[PET-OMat-S (machine-learned potential)] Cs3RbCl4 (Cmmm): VRH shear modulus G = 7.36 GPa, Hill Young's modulus EH = 18.96 GPa
[PET-OMat-S (machine-learned potential)] CoBi2GeO6 (No. 146): VRH shear modulus G = 36.84 GPa, Hill Young's modulus EH = 98.07 GPa, C11 = 196.0 GPa, C12 = 114.2 GPa, C13 = 40.75 GPa, C33 = 132.6 GPa
[PET-OMAD-S (machine-learned potential)] VWGeSi3 (No. 38): VRH shear modulus G = 145.7 GPa, Hill Young's modulus EH = 347.4 GPa, Poisson's ratio (Voigt–Reuss–Hill average) = 0.192, polycrystalline longitudinal sound velocity = 6.868 km/s, vt (polycrystal) = 4.240 km/s, Debye temperature (elastic) = 586.6 K
[PET-MAD-S 1.6 (machine-learned potential)] VAl5 (No. 167): VRH shear modulus G = 70.76 GPa, Hill Young's modulus EH = 173.5 GPa, C11 = 173.1 GPa, C12 = 62.12 GPa, C13 = 60.98 GPa, C33 = 247.1 GPa